r²SCAN gives Fe5GaGe2 (Cmcm) a volume of 13 Å³/atom. r²SCAN gives Ti2ZnN (P63/mmc) a density of 5.59 g/cm³, an energy above competing phases of 39 meV/atom, a cohesive energy of 5.05 eV/atom and a states at Fermi level of 0.47 per eV per atom. Boltzmann equation in r²SCAN+rVV10 predicts that tetradymite-type Sb₂Te₂Se has a share of the lattice thermal conductivity that is tunnelling between modes at 300 K by the Boltzmann equation in r2SCAN of 8.47 %, a ratio of the best direction's lattice thermal conductivity to the worst's at 300 K by the Boltzmann equation in r2SCAN of 3.73, a lattice thermal conductivity in its worst direction at 300 K by the Boltzmann equation in r2SCAN of 0.68 W/(m K), a mean width of the phonons, as a share of their frequency, at 300 K by the Boltzmann equation in r2SCAN of 3.39 % and a mean lattice thermal conductivity at 300 K by the Boltzmann equation in r2SCAN of 1.92 W/(m K). r²SCAN+U gives TaVO4 (I41md) a density of 7.38 g/cm³ and an energy above competing phases of -46 meV/atom. r²SCAN predicts that MnFeSi2 (Fm-3m) has a largest atomic moment of 0.30 μB, a magnetisation of 0.14 T, a size of the spin polarisation at Fermi level of 50 % and a lead of parallel spins over the best other order of 4 meV per magnetic atom. r²SCAN predicts that trigonal Pd₆S (#163) has a magnetic moment of 0.0 μB/atom. r²SCAN gives YCu2ScTe4 (P2/m) a bulk modulus of 47 GPa. r²SCAN+U predicts that α-nickel molybdate has a shear modulus of 52 GPa and a Young's modulus of 138 GPa.